First-principles data

compound, space group, case, theory, remark, result
YPdAl5, P4/mmm, fixed YNiAl5 cell, vdW-DF3-opt2, -, average DOS within approximately ±0.2 eV of the Fermi level 0.299 states/eV per atom
B2 NiMn, Pm-3m, +1.5% uniaxial strain along [111], HISS, -, average DOS within approximately ±0.2 eV of the Fermi level 0.126 states/eV per atom; spin polarization near the Fermi level 100 %; maximum local spin moment 4.150 μB; total energy per atom referenced to zero strain 1.684 meV atom⁻¹; uniaxial stress (tension positive) 3.445 GPa
SrAg4Sb2, R-3m, -, rev-vdW-DF2, -, average DOS within approximately ±0.2 eV of the Fermi level 0.164 states/eV per atom
VCo2Zn, P4/mmm, -, r2SCAN, -, average DOS within approximately ±0.2 eV of the Fermi level 1.058 states/eV per atom; mean Fermi velocity ⟨vF⟩ 1.816 10⁵ m/s
KAgAsCl6, C2, -, LDA, "doubtful: the average over energy may be far from the value at the Fermi level itself, and can even change the other way", average DOS within approximately ±0.2 eV of the Fermi level 0.550 states/eV per atom
ordered Sn0.5Ge0.25Si0.25, Pmm2, at a pressure of 2 GPa, LDA, -, average DOS within approximately ±0.2 eV of the Fermi level 0.066 states/eV per atom
Al3Zn2Sn, P4/mmm, -, PBEsol, -, average DOS within approximately ±0.2 eV of the Fermi level 0.440 states/eV per atom
YAgZnAl2, I4mm, -, r2SCAN, -, average DOS within approximately ±0.2 eV of the Fermi level 0.368 states/eV per atom
α-Zr, P63/mmc, +4.5% shear strain between [11-20] and [0001], PBEsol, -, average DOS within approximately ±0.2 eV of the Fermi level 1.092 states/eV per atom; mean Fermi velocity ⟨vF⟩ 3.007 10⁵ m/s; free-carrier plasma energy averaged over all directions 4.136 eV; directionally averaged resistivity–mean free path product 12.66 10⁻¹⁶ Ω m²; total energy per atom referenced to zero strain 2.708 meV atom⁻¹; tangential stress 0.933 GPa
AuAs, P-3m1, fixed PtAs cell, rev-vdW-DF2, -, average DOS within approximately ±0.2 eV of the Fermi level 0.373 states/eV per atom; mean Fermi velocity ⟨vF⟩ 8.349 10⁵ m/s
C15 Cr2Zr, Fd-3m, -, HSE06, -, average DOS within approximately ±0.2 eV of the Fermi level 0.450 states/eV per atom
BaPt2Zn4, I4/mmm, -, vdW-DF-cx, -, average DOS within approximately ±0.2 eV of the Fermi level 0.397 states/eV per atom
Rh2Ni3, Immm, -0.5% (100) biaxial strain, PBEsol, -, "average DOS within approximately ±0.2 eV of the Fermi level 1.910 states/eV per atom; spin polarization near the Fermi level -0.38 %; maximum local spin moment 0.238 μB; total energy per atom referenced to zero strain 0.415 meV atom⁻¹; average in-plane normal stress (+ tensile, − compressive) -1.496 GPa"
Mo3Ge, P4/mmm, -, optPBE-vdW, -, average DOS within approximately ±0.2 eV of the Fermi level 1.084 states/eV per atom; mean Fermi velocity ⟨vF⟩ 3.728 10⁵ m/s
BaMgSiSn2, I-4m2, fixed BaMgGaSn2 cell, HSE06, -, average DOS within approximately ±0.2 eV of the Fermi level 0.227 states/eV per atom
YNiP2, I-4m2, -, PBEsol, -, average DOS within approximately ±0.2 eV of the Fermi level 0.315 states/eV per atom; mean Fermi velocity ⟨vF⟩ 6.039 10⁵ m/s; shear modulus (VRH average) 85.80 GPa; Hill Young's modulus EH 212.1 GPa; elastic stiffness c11 226.4 GPa; elastic stiffness c12 91.04 GPa